Computed values

freestanding (100)-oriented antipolar Pbca HfO<sub>2</sub> thin film with a thickness of 6 cation layers, hkl in the 10.0 × 5.2 × 5.0 Å cell setting, 1 NH<sub>3</sub>/26 Å² adsorbed on each face
functional: LDA on r²SCAN+rVV10 geometries
remark: not checked against measurements; sensitive to the arrangement of H
magnitude of the vacuum-level step across the film: 0.01 eV

a free-standing (112) film of 8 cation layers cut from tetragonal (P42/nmc) ZrO2, indexed on a 3.6 × 3.6 × 5.2 Å cell, with 3 HF taken up on each face per 37 Å² cell
functional: r²SCAN+rVV10
remark: not checked against measurements; it may have no barrier to the lower form; sensitive to the arrangement of H; only metastable
magnitude of the vacuum-level step across the film: 0.01 eV
Δ(E<sub>vac</sub> − E<sub>VBM</sub>) relative to the bare film (bulk VBM, mean of the two faces): 1.73 eV

substrate-free Hf<sub>0.5</sub>Zr<sub>0.5</sub>O<sub>2</sub> film 6 cation layers thick, cut parallel to the (100) plane of the monoclinic P21/c crystal, Hf and Zr alternating plane by plane, 2 surface O swapped one-for-one for NH on each side of a cell of area 27 Å²
functional: PBEsol on r²SCAN+rVV10 geometries
remark: not checked against measurements; sensitive to the arrangement of H
magnitude of the vacuum-level step across the film: 0.00 eV

a free-standing (100) film of 6 cation layers cut from θ (C2/m) Al2O3, indexed on a 11.8 × 2.9 × 5.6 Å cell, 2×1 cell, with 2 HCl taken up on each face per 33 Å² cell
functional: LDA on r²SCAN+rVV10 geometries
remark: not checked against measurements; some molecules are loosely bound and turn easily; sensitive to the arrangement of H
magnitude of the vacuum-level step across the film: 0.00 eV

unsupported ultrathin film of rutile-phase TiO<sub>2</sub> (P42/mnm) consisting of 6 cation planes parallel to (101), 2×1 supercell, 5 HF adsorbed on each surface per 50 Å² cell
functional: r²SCAN on r²SCAN+rVV10 geometries
remark: not checked against measurements; some molecules are loosely bound and turn easily; sensitive to the arrangement of H
magnitude of the vacuum-level step across the film: 0.00 eV

unsupported (-201) thin film of β-phase (C2/m) Ga<sub>2</sub>O<sub>3</sub> with a thickness of 6 cation layers, orientation referred to a 12.2 Å × 3.0 Å × 5.8 Å cell, 2×1 periodic cell, after adsorption of 1 H<sub>2</sub>O per 45 Å² on each face
functional: PBEsol on r²SCAN+rVV10 geometries
remark: not checked against measurements; sensitive to the arrangement of H
magnitude of the vacuum-level step across the film: 0.01 eV